Calculations on Zn6S5Te (Cm) (+2% uniaxial strain parallel to [010]) with PBEsol yield an energy relative to the unstrained structure of 2.212 meV per atom and a uniaxial stress σ (positive in tension) of 1.714 GPa.

With N12, we obtain for HgZn3Se2Te2 (P3m1) (+3% uniaxial strain parallel to [11-20]) an energy relative to the unstrained structure of 3.487 meV per atom and a uniaxial stress σ (positive in tension) of 1.495 GPa.

Calculations on rock-salt TiC (Fm-3m) (+1.5% strain along [110], no Poisson relaxation) with MEAM (force field) yield an energy relative to the unstrained structure of 3.219 meV per atom and a uniaxial stress σ (positive in tension) of 6.247 GPa.

Calculations on SnO (Pmn2_1) (sheared by +1.5% between the [100] and [010] axes) with rVV10 yield an energy relative to the unstrained structure of 0.052 meV per atom and a shearing stress (τ) of 0.062 GPa.

Calculations on Li2CdSiSe4 (I-4) (-2.4% uniaxial strain along [100], other dimensions held) with r2SCAN yield an energy relative to the unstrained structure of 2.260 meV per atom and a uniaxial stress σ (positive in tension) of -1.255 GPa.

With PBEsol, we obtain for NaICl2 (C2/c) (-1% (001) biaxial strain) an energy relative to the unstrained structure of 0.333 meV per atom and a mean in-plane normal stress in the tension-positive convention of -0.186 GPa.

With SOGGA, we obtain for In3Ga2P2Sb3 (R3m) (+1% uniaxial strain parallel to [0001]) an energy relative to the unstrained structure of 0.768 meV per atom and a uniaxial stress σ (positive in tension) of 0.915 GPa.

With PET-OMAD-S (machine-learned potential), we obtain for NaRb2TlF6 (R-3) (-0.75% (0001) biaxial strain) an energy relative to the unstrained structure of 0.348 meV per atom and a mean in-plane normal stress in the tension-positive convention of -0.429 GPa.